Calculated properties

1. Ga2TeSe (space group P-6m2), neutral Ga vacancy (next to 1 Ga and 3 Se), 32-atom cell: PBEsol+D3(BJ) (remark: doubtful) net magnetic moment of the simulation cell (spin only) 0.000 μ_B, highest spin magnetic moment among all atomic sites 0.000 μ_B
2. K2LiAlH6 (space group Fm-3m), neutral H vacancy, 40-atom cell: DFT (LDA) net magnetic moment of the simulation cell (spin only) 1 μ_B, highest spin magnetic moment among all atomic sites 0.075 μ_B
3. ilmenite MgO<sub>3</sub>Ti, molybdenum dopant on a titanium site (Mo<sub>Ti</sub>), 1/8 substitution: LC-ωPBE net magnetic moment of the simulation cell (spin only) 2 μ_B, highest spin magnetic moment among all atomic sites 1.674 μ_B
4. Al<sub>3</sub>Ga<sub>3</sub>N<sub>7</sub>Sc (space group Cm), carbon dopant on a nitrogen site (C<sub>N</sub>) (site 3 of 7), 1/21 substitution: r²SCAN+D3(BJ) net magnetic moment of the simulation cell (spin only) 1 μ_B, highest spin magnetic moment among all atomic sites 0.449 μ_B
5. β-MgMoO<sub>4</sub> (space group C2/m), tantalum dopant on a magnesium site (Ta<sub>Mg</sub>) (site 2 of 2), 1/4 substitution: MVS (remark: doubtful: the moment doesn't fit the electron count, so bands are partly filled on this k-mesh) net magnetic moment of the simulation cell (spin only) 2.06 μ_B, highest spin magnetic moment among all atomic sites 0.751 μ_B
6. α-O<sub>5</sub>V<sub>2</sub>, gold dopant on a vanadium site (Au<sub>V</sub>), 1/8 substitution: r²SCAN+rVV10 net magnetic moment of the simulation cell (spin only) 2 μ_B, highest spin magnetic moment among all atomic sites 1.034 μ_B
7. YLuO3 (space group R-3), Ti substituting for Y, 1 in 6: r²SCAN+D3(BJ) net magnetic moment of the simulation cell (spin only) 1 μ_B, highest spin magnetic moment among all atomic sites 0.734 μ_B
8. BrCl<sub>3</sub>Cs<sub>2</sub>Sn (space group I4mm), antimony dopant on a tin site (Sb<sub>Sn</sub>), 1/5 substitution: DFT (r2SCAN) net magnetic moment of the simulation cell (spin only) 1 μ_B, highest spin magnetic moment among all atomic sites 0.369 μ_B
9. GeMg<sub>2</sub>O<sub>4</sub> (space group Imma), bismuth dopant on a germanium site (Bi<sub>Ge</sub>), 12.5% Bi-doped: AK13 net magnetic moment of the simulation cell (spin only) 1 μ_B, highest spin magnetic moment among all atomic sites 0.205 μ_B
10. double perovskite CoNbO<sub>6</sub>Sr<sub>2</sub> (space group Fm-3m), neutral lithium interstitial (Li<sub>i</sub>), simulation box of 40 atoms: DFT (r2SCAN) net magnetic moment of the simulation cell (spin only) 15 μ_B, highest spin magnetic moment among all atomic sites 3.013 μ_B
11. Ca2CdI6 (space group P-31m), neutral Ca vacancy, 27-atom cell: r²SCAN+D3(BJ) net magnetic moment of the simulation cell (spin only) 2 μ_B, highest spin magnetic moment among all atomic sites 0.381 μ_B
12. HfZr2S6, Ta substituting for Hf in a sheet, 1 in 4: DFT (r2SCAN) (remark: doubtful: the k-mesh, or the interpolation on it, may be too coarse) net magnetic moment of the simulation cell (spin only) 0.493 μ_B, highest spin magnetic moment among all atomic sites 0.082 μ_B